First-principles data

When an O atom (bonded to 1 In and 2 Ga; 3.65 Å from the defect) at an O vacancy holding one H (charge -1; as H on metal; the missing O was bonded to 4 In; nearest metals In at 2.1 Å, In at 2.3 Å, In at 2.3 Å, In at 2.6 Å and Ga at 3.1 Å) in amorphous indium gallium oxide with an atomic In:Ga ratio of 1:1 is calculated with LAK on r2SCAN geometries (remark: such values missed their lab check; a learned potential made the glass; it may ionize in a larger cell; metals trap two of the electrons, and in HSE06 such forms are almost never as stable as charge +1), the quadrupole coupling C_Q of ¹⁷O is 3.10 MHz.
We ran scalar-relativistic LDA on an isolated pair of neutral B and In atoms (lowest electronic state found, head-on collision, by centre-of-mass energy) (remark: not checked against measurements) and found that its distance of closest approach (at 1 eV) is 1.601 Å, its distance of closest approach (at 3 eV) is 1.508 Å, its distance of closest approach (at 10 eV) is 1.320 Å, its distance of closest approach (at 30 eV) is 1.081 Å, its distance of closest approach (at 100 eV) is 0.816 Å and its distance of closest approach (at 300 eV) is 0.606 Å.
When the etch step (*N)2SiF2 + HF(g) + NH3(g) → (*N)SiF3 + *NH + NH3(g) (HF breaking the Si-N back bond, with NH3 as the proton's relay; once the site has reacted with 1 HF; the site also has a dative bond to *NH2) on β-Si3N4(0001) with surface group densities of 6.0 nm⁻² for OH and 6.0 nm⁻² for NH (A_cell = 1.50 nm²) is calculated with RPBE//r2SCAN+rVV10 (remark: not checked against measurements; a better way to the gas may need less; the surface is metastable, as it has a lower form), the desorption energy of the gaseous product is 0.35 eV.
When wurtzite GaN with Y on 33.3% of the cation sites (stress-free, one quasi-random Ga32Y16N48 cell) is calculated with DFT (LDA) (remark: not checked against measurements), the static permittivity perpendicular to c (at fixed strain) is 11.85 and the static permittivity along c (at fixed strain) is 15.36.
We ran DFT-PBEsol on the [001] step on the (110) surface of Cu (space group Fm-3m) (6-fold coordinated Cu atom (neighbors within 3.03 Å) on the stepped (210) surface with 3.8 Å wide terraces and unreconstructed single-layer steps) and found that its outward displacement from the bulk site (normal to the vicinal surface) is -0.14 Å, its mean change in its bond lengths from the bulk is -2.8 % and its centre of its occupied d states (relative to the Fermi level) is -2.29 eV.
We ran one-shot HSE06 on r2SCAN+rVV10 orbitals and geometries on a free-standing (001) film of 6 cation layers cut from θ (C2/m) Al2O3 (indexed on a 11.8 × 2.9 × 5.6 Å cell, 2×1 cell, with 1 NH3 taken up on each face per 34 Å² cell) (remark: this method missed its lab check; sensitive to the arrangement of H; the k-mesh can miss a band edge) and found that its ionisation energy (from the bulk band edge, mean of both faces) is 7.87 eV.
We ran ωB97M-V//ωB97X-D3(BJ) on the gas-phase dissociation Cr(acac)3⁺ → Cr(acac)2⁺ + acac (acac: acetylacetonato) (remark: not checked against measurements; a ground state's spin is unsure; spin-contaminated) and found that its dissociation energy at 0 K is 2.34 eV.
We ran LAK on r2SCAN geometries on an O atom (bonded to 3 In and 1 Ga; 2.79 Å from the defect) at interstitial H (charge -1; as a hydroxyl; nearest metals Ga at 2.4 Å, In at 2.6 Å, In at 2.6 Å, Ga at 2.8 Å and In at 2.9 Å) in amorphous indium gallium oxide with an atomic In:Ga ratio of 2:1 (remark: such values missed their lab check; a learned potential made the glass; metals trap two of the electrons, and in HSE06 such forms are almost never as stable as charge +1; the sign means little, as η is near 1) and found that its quadrupole coupling C_Q of ¹⁷O is 2.69 MHz.
We ran ωB97X-D3(BJ) on gaseous Mo(cod)(CO)⁻ (doublet, anion of: carbonyl(1,5-cyclooctadiene)molybdenum) and found that its Hirshfeld charge on the Mo atom is 0.33 e, its Hirshfeld charge on the 1,5-cyclooctadiene ligand is -0.97 e, its Hirshfeld charge on the carbonyl ligand is -0.36 e, its Hirshfeld spin population on the Mo atom is 0.83, its Hirshfeld spin population on the 1,5-cyclooctadiene ligand is 0.09 and its Hirshfeld spin population on the carbonyl ligand is 0.08.
We ran PBE0-D3(BJ)//ωB97X-D3(BJ) on the gas-phase dissociative ionization e⁻ + Me-amd → CH3NCNCH3 + CH3⁺ + 2 e⁻ (parent molecule: the neutral radical of the N,N'-dimethylacetamidinato ligand) (remark: not checked against measurements) and found that its thermochemical threshold energy at 0 K is 11.20 eV.
We ran B2GP-PLYP-D3(BJ)//ωB97X-D3(BJ) on the gas-phase ion-pair formation e⁻ + Ir(EtCp) → Ir⁻ + EtCp⁺ + e⁻ (remark: not checked against measurements; a ground state's spin is unsure) and found that its thermochemical threshold energy at 0 K is 9.45 eV.
We ran RPBE//rev-vdW-DF2 on CHCN* → CH* + CN* on Co(0001) and found that its activation barrier from the adsorbed reactant is 0.67 eV.
We ran harmonic transition-state theory on r2SCAN+rVV10//rev-vdW-DF2 on cleavage of CH2CN* into CH2* and CN* on δ-Ni2Si(100) terminated by Ni (axis convention b < a < c) (remark: the same calculation in rev-vdW-DF2 missed its lab check on barriers) and found that its log10 of the forward rate constant in s⁻¹ (200 °C) is 2.3, its log10 of the forward rate constant in s⁻¹ (300 °C) is 4.0, its log10 of the forward rate constant in s⁻¹ (400 °C) is 5.3 and its log10 of the backward rate constant in s⁻¹ (300 °C, per site at unit coverages) is 6.1.
When gaseous SiF(NH2) (name: amidofluorosilicon) is calculated with B2GP-PLYP-D3(BJ)//ωB97X-D3(BJ) (remark: not checked against measurements), the vertical ionization energy is 9.69 eV and the adiabatic ionization energy is 9.22 eV.
We ran DFT-r2SCAN on La-doped wurtzite AlN with La on 8.33% of cation sites ((0001) epitaxial film, biaxial strain of -2%, alloy modelled by one Al44La4N48 SQS, spatially uniform P reversal passing through hexagonal BN-like layers) (remark: the same calculation in r2SCAN+rVV10 missed its lab check; real films switch at far lower fields) and found that its intrinsic coercive field from the path's steepest slope (forward) is 51.6 MV/cm and its intrinsic coercive field from the path's steepest slope (backward) is 49.4 MV/cm.
When the reaction AsH2C(CH3)3(g) → AsHC(CH3)3* + H* (dissociative adsorption) at two neighbouring rebonded atoms at a step's foot (bare Si and bare Si) on otherwise H-covered Si(001)-2×1 with rebonded SB steps (4.73 nm² cell) is calculated with r2SCAN+rVV10 (remark: this method missed its lab check on barriers; a lower path may exist), the activation barrier (from the adsorbed state) is 0.07 eV, the transition-state energy (relative to the separated reactants) is -1.20 eV and the reverse barrier is 1.73 eV.
We ran r2SCAN+rVV10 on free-standing wz-ZnO(0001) (bulk space group P6_3mc, thickness of 4 cation layers) (2×2 cell, with 1 × (O²⁻ added on the positive face and O²⁻ taken off on the negative face) per 36 Å² cell) (remark: not checked against measurements) and found that its mean cation Bader charge in cation layer 1 (counted from the polarization's positive face) is 1.24 e, its mean cation Bader charge in cation layer 2 (counted from the polarization's positive face) is 1.26 e, its mean cation Bader charge in cation layer 3 (counted from the polarization's positive face) is 1.26 e and its mean cation Bader charge in cation layer 4 (counted from the polarization's positive face) is 1.21 e.
We ran r2SCAN+rVV10//rev-vdW-DF2 on NiO(acac)* → Ni(acac)* + O* on the Ni(111) surface (acac: acetylacetonate) (remark: this method puts whole depositions too far uphill) and found that its reaction energy (each species adsorbed separately) is 0.21 eV.
We ran DFT-r2SCAN on an O atom (bonded to 1 In and 2 Ga; 2.40 Å from the defect) at interstitial H (charge -1; as a hydroxyl; nearest metals Zn at 2.3 Å, Zn at 2.6 Å, Zn at 2.6 Å, In at 2.7 Å and Ga at 3.0 Å) in amorphous phase of In-Ga-Zn-O with 5:1:3 cation stoichiometry (remark: not checked against measurements; a learned potential made the glass; it may ionize in a larger cell; metals trap two of the electrons, and in HSE06 such forms are almost never as stable as charge +1; without the cell's charged background, about 0.2 eV higher per unit of positive charge; with the core hole its sign may differ) and found that its initial-state O 1s binding-energy shift (relative to its element's mean in the defect-free film) is 0.55 eV and its initial-state O 1s binding-energy shift (relative to the same atom without the defect) is 0.02 eV.
We ran DLPNO-CCSD(T)/CBS//B3LYP-D4 plus ωB97M-V/SMD solvation with no outer waters on the equilibrium in water between reactants [VO2(OH)2]⁻ + H4SiO4 and products [VO2(H3SiO4)(OH)]⁻ + H2O (ligand, in any protonation state: silicate) (remark: not checked against measurements, and ωB97M-V/SMD's mean absolute error on binding constants is 8.1 log units; a large T1 diagnostic) and found that its log10 of the equilibrium constant at 25 °C is 2.4.
When gaseous Al(thd)3 (thd: 2,2,6,6-tetramethyl-3,5-heptanedionato) is calculated with PBE0-D3(BJ), the dipole moment is 0.75 D, the HOMO energy is -6.43 eV, the calculated HOMO-LUMO gap is 5.25 eV, the zero-point energy is 2233.5 kJ/mol, the standard entropy at 298 K is 1080 J/(mol K) and the harmonic wavenumber of the strongest infrared band is 1576 cm-1.
When a Li interstitial defect in wurtzite BeO (space group P63mc) (1×10²⁰ cm⁻³ of defects in the +1 charge state, neglecting phonon-carrier scattering) is calculated with HSE06 (partly with r2SCAN force constants) + T-matrix and Boltzmann transport (remark: the same calculation in r2SCAN missed its lab check on dopants that give free carriers; the defect's scattering is probably a little low), the lattice thermal conductivity at 300 K (perpendicular to c) is 258 W/(m K) and the lattice thermal conductivity at 300 K (along c) is 248 W/(m K).
We ran PBE0-D3(BJ)//ωB97X-D3(BJ) on the loss of Br⁻ from MoBr5 on gas-phase electron attachment to leave neutral MoBr4 (remark: not checked against measurements) and found that its thermochemical threshold energy at 0 K is -2.00 eV.
When inward hopping of H at the Ru (10-10) facet (1.4 hydrogen atoms nm⁻², surface to subsurface (depth ≤ 2.15 Å), most stable site in each region) is calculated with rev-vdW-DF2, the overall barrier (without zero-point energy) is 1.19 eV, the zero-point correction to the barrier is 0.05 eV and the rate prefactor (300 °C) is 6.6e+12 s⁻¹.
When a N interstitial defect in C (space group Fd-3m) (most stable configuration of each charge state) is calculated with DFT-HSE06, the relaxation volume (charge -1, Fermi level at the valence band top) is 9.9 Å³, the relaxation volume (charge -1, Fermi level at the conduction band bottom) is 9.0 Å³, the slope of the formation energy with tensile biaxial strain in the (001) plane (charge -1, Fermi level at the valence band top, minimum over orientations) is -731 meV/%, the slope of the formation energy with tensile biaxial strain in the (001) plane (charge -1, Fermi level at the valence band top, maximum over orientations) is -64 meV/%, the slope of the formation energy with tensile strain under uniaxial stress along [110] (charge -1, Fermi level at the valence band top, minimum over orientations) is -362 meV/% and the slope of the formation energy with tensile strain under uniaxial stress along [110] (charge -1, Fermi level at the valence band top, maximum over orientations) is -8 meV/%.
When the gas-phase dissociative electron attachment e⁻ + SnH3(OSiMe3) → SnH2(OSiMe3)⁻ + H is calculated with ωB97M-V//ωB97X-D3(BJ) (remark: not checked against measurements), the thermochemical threshold energy at 0 K is 0.80 eV.
When a two-atom system of uncharged As and Ta in free space (lowest state found, E(AB) − E(A) − E(B)) is calculated with scalar-relativistic LDA (remark: not checked against measurements), the interaction energy (0.35 Å apart) is 8296.0 eV, the interaction energy (0.4 Å apart) is 5620.3 eV, the interaction energy (0.45 Å apart) is 3944.9 eV, the interaction energy (0.5 Å apart) is 2835.7 eV, the interaction energy (0.6 Å apart) is 1495.3 eV and the interaction energy (0.7 Å apart) is 819.0 eV.
We ran scalar-relativistic ωB97M-V on a two-atom system of uncharged F and Ca in free space (head-on approach along the lowest potential curve found, at the stated c.m. energy) (remark: not checked against measurements) and found that its distance of closest approach (at 1000 eV) is 0.3718 Å and its distance of closest approach (at 3000 eV) is 0.2278 Å.
When the Ba2ZrO4 member of the Ruddlesden-Popper homologous series ((001)-oriented film under +2% biaxial strain, space group P42/ncm, axes of the ideal Ruddlesden-Popper cell with a ≤ b) is calculated with DFT (LDA) (remark: the same calculation in r2SCAN+rVV10 missed its lab check; r2SCAN+rVV10 missed a lab check of how strain shifts anatase's soft mode), the soft-mode frequency along a is 98 cm-1, the soft-mode frequency along b is 98 cm-1, the soft-mode frequency along c is 161 cm-1, the soft-mode share of the ionic permittivity along a is 0.29, the soft-mode share of the ionic permittivity along b is 0.29 and the soft-mode share of the ionic permittivity along c is 0.45.
We ran r2SCAN-D4//ωB97X-D3(BJ) on gaseous MoCp2(OMe)2 (name: bis(cyclopentadienyl)dimethoxomolybdenum) (remark: not checked against measurements) and found that its vertical ionization energy is 6.09 eV and its adiabatic ionization energy is 5.73 eV.
When an H atom (neighbours Zn at 1.69 Å (which has 3 O), In at 1.92 Å (5 O); nearest O at 2.84 and 2.90 Å) at an O vacancy holding one H (charge +1; as H on metal; the missing O was bonded to 1 In, 1 Ga and 2 Zn; nearest metals Zn at 1.6 Å, In at 2.2 Å, Zn at 2.6 Å, Ga at 3.1 Å and In at 3.4 Å) in a-InGaZnO4 obtained at a quenching rate of 270 K ps⁻¹ is calculated with LAK on r2SCAN geometries (remark: such values missed their lab check, which had only other elements; a learned potential made the glass; includes a lasting rearrangement of the glass), the quadrupole coupling C_Q of ²H is 0.060 MHz and the field-gradient asymmetry η is 0.24.
When the C11b MoSi2(110) / 11.3 F atoms per nm² / C11b MoSi2(110) junction (listed from the bottom up, close-packed rows parallel) is calculated with PBEsol + Landauer transport (remark: the same calculation in r2SCAN missed its lab check on sharp joins of pure metals; an idealized interface; sensitive to the cell, as the crystal has few channels), the specific resistance is 409 fΩ m², the mean electron reflection probability is 98.0 % and the Landauer conductance per area is 0.002397 ×10¹⁵ S/m².